DFT results

| compound | system | method | remark | forward activation barrier from the adsorbed reactant [eV] |
|---|---|---|---|---|
| reaction Ru(Me-amd)(CO)2* → Ru(CO)2* + Me-amd* on Ru(10-11) | Me-amd: N,N'-dimethylacetamidinate | optB88-vdW//rev-vdW-DF2 | the same calculation in rev-vdW-DF2 missed its lab check | 0.55 |
| isomerization of the cyclic adsorbate cyclo[CCH(O)CH2CH2CCHCH2CH]* to ring-opened CCHCH2CHCCH2CH2CHO* on Ir(111) | - | rev-vdW-DF2 | this method missed its lab check | 0.90 |
| breakdown of Mo(C6H6)2* into Mo(C6H6)* and C6H6* on an Mo(110) surface carrying a preadsorbed H layer of 11.4 atoms per nm² | surface cell area 1.75 nm² | rev-vdW-DF2 | this method missed its lab check on clean surfaces' barriers; DFT didn't follow the whole path | 1.13 |
| elementary step c-[BBB]* → BBB* on Rh(211) | - | rev-vdW-DF2 | this method missed its lab check; the saddle has no imaginary mode on a rigid slab; the barrier may be too low, as DFT didn't follow the whole path | 0.06 |